formula	space group	theory	strongest infrared line [cm-1]	strongest infrared line's intensity [km/mol]	total infrared intensity [km/mol]	highest polar longitudinal frequency [cm-1]
spinel MnO$_{4}$Rh$_{2}$	-	r2SCAN+U and HSE06	514	2976	3723	635
AgP$_{2}$Se$_{6}$Y	P$\bar{3}$1c, No. 163	r2SCAN+rVV10 and r2SCAN	434	1207	1992	453
AgS$_{4}$YZr	Imma, No. 74	r2SCAN meta-GGA	141	1170	4139	352
InGeTe3	R-3	r2SCAN+rVV10 and r2SCAN	110	359	772	240
BaIn$_{2}$O$_{4}$	P2$_{1}$/c, No. 14	r2SCAN meta-GGA	296	676	4816	714
Ca$_{2}$Nb$_{2}$O$_{7}$	C2/m, No. 12	r2SCAN meta-GGA	722	2592	11397	929
GeO$_{6}$RuSr	P$\bar{3}$1c, No. 163	r2SCAN and HSE06	483	3155	7861	720
BiLaO$_{2}$Se	P2$_{1}$/m, No. 11	r2SCAN meta-GGA	250	1469	4848	512
CaSe$_{3}$Sr$_{2}$	P$\bar{3}$m1, No. 164	r2SCAN+rVV10 and r2SCAN	166	646	1374	250
MgO$_{10}$V$_{4}$	Amm2, No. 38	r2SCAN+U and HSE06	543	4609	14971	1121
double perovskite NdO$_{6}$SbSr$_{2}$	-	r2SCAN meta-GGA	354	976	7950	693
BaGaH$_{5}$	P2$_{1}$, No. 4	r2SCAN meta-GGA	622	1739	10275	2013
C6H14AgClN2O4	P21/m	r2SCAN+rVV10 and r2SCAN	1049	567	4606	3480
MoO3	Pc	r2SCAN meta-GGA	684	2445	7795	1025
Ca3Si9B36C	R3m	r2SCAN meta-GGA	910	937	7431	1060
CaHfN2	R-3m	r2SCAN meta-GGA	251	4426	7686	612
Ca$_{2}$O$_{8}$Sn$_{3}$	C2/m, No. 12	r2SCAN meta-GGA	390	1527	7950	661
PRhSb	P2$_{1}$/c, No. 14	r2SCAN meta-GGA	304	421	1584	405
W3Se2S4	P-6m2	r2SCAN+rVV10 and r2SCAN	253	31.2	47.7	433
Au$_{2}$O$_{8}$Sr$_{5}$	I4/mmm, No. 139	r2SCAN meta-GGA	532	3137	7473	619
TlMgPO$_{4}$·6H$_{2}$O	Pmn2$_{1}$, No. 31	r2SCAN+rVV10 and r2SCAN	3126	6364	36289	3522
BaLa4Si3O13	P63	r2SCAN meta-GGA	903	4532	16722	982
Cu$_{3}$F$_{2}$O$_{6}$Se$_{2}$	C2/m, No. 12	r2SCAN+rVV10 and HSE06	749	1204	5568	872
O$_{3}$SrTe	P2$_{1}$/c, No. 14	r2SCAN meta-GGA	688	524	2567	795
SrCaYBiO6	P-1	r2SCAN meta-GGA	554	893	7928	665
Ba$_{2}$CuH$_{6}$O$_{6}$	P2$_{1}$/c, No. 14	r2SCAN and HSE06	3463	2107	8929	3714
Cs$_{2}$MnTe$_{2}$	Ibam, No. 72	r2SCAN+rVV10 and HSE06	174	176	395	199
AgBiF$_{2}$O	Cmcm, No. 63	r2SCAN meta-GGA	122	602	2191	511
orthorhombic perovskite BiInO$_{3}$	Pna2$_{1}$, No. 33	r2SCAN meta-GGA	208	716	4708	595
GeN$_{2}$OSi	P2$_{1}$, No. 4	r2SCAN meta-GGA	871	1257	5096	1120
Ag$_{2}$Co$_{3}$F$_{8}$	C2/m, No. 12	r2SCAN+U and HSE06	368	586	2560	480
Ag$_{2}$SiTe$_{4}$Zn	I$\bar{4}$2m, No. 121	r2SCAN+rVV10 and r2SCAN	321	546	1210	355